Calculations on a two-atom system of uncharged Sb and La in free space (La → Sb (at rest), vs. E_lab, classical scattering on the repulsive part of V(r), lowest state found) with scalar-relativistic r2SCAN (remark: not checked against measurements) yield a −(1/N)(dE/dx)_n at E = 214 eV of 666 eV Å², a −(1/N)(dE/dx)_n at E = 642 eV of 1230 eV Å², a −(1/N)(dE/dx)_n at E = 2141 eV of 2270 eV Å² and a −(1/N)(dE/dx)_n at E = 6422 eV of 3630 eV Å².